Compound, System, Theory, Remark, Result
bare Ru(0001) surface, "reaction Ru(C6H6)(chd) → C12H13Ru* + H* (by C-H scission; Ru(C6H6)(chd) = (benzene)(1,3-cyclohexadiene)ruthenium) at a full inhibitor layer of bis(dimethylamino)dimethylsilane (bound by SiMe2(NMe2)2 → SiC6H17N2* + ½ H2; 1.9 per nm²), simulation cell cross-section 1.57 nm²", r2SCAN+rVV10, "an unconfirmed saddle; the inhibitors move aside, over an unknown barrier", reacting C-H distance at the transition state 1.54 Å; reacting H-Ru distance at the transition state 1.63 Å; reacting C-Ru distance at the transition state 2.45 Å
bare Cu(111), "reaction HfCp(NMe2)3 → C11H22HfN3* + H* (by C-H scission; HfCp(NMe2)3 = (cyclopentadienyl)tris(dimethylamido)hafnium) at a full inhibitor layer of butyl(dimethylamino)dimethylsilane (bound by SiMe2(nBu)(NMe2) → SiC8H20N* + ½ H2; 1.3 per nm²), less one molecule per cell,, 1.48 nm² cell", r2SCAN+rVV10, -, reacting C-H distance at the transition state 1.77 Å; reacting H-Cu distance at the transition state 1.83 Å; reacting C-Cu distance at the transition state 3.19 Å
bare W(110), "reaction HfCp(NMe2)3 → C11H22HfN3* + H* (by C-H scission; HfCp(NMe2)3 = (cyclopentadienyl)tris(dimethylamido)hafnium) at a full inhibitor layer of butyl(dimethylamino)dimethylsilane (bound by SiMe2(nBu)(NMe2) → SiC8H20N* + ½ H2; 2.0 per nm²), 1.48 nm² cell", r2SCAN+rVV10, -, reacting C-H distance at the transition state 1.83 Å; reacting H-W distance at the transition state 1.98 Å; reacting C-W distance at the transition state 3.61 Å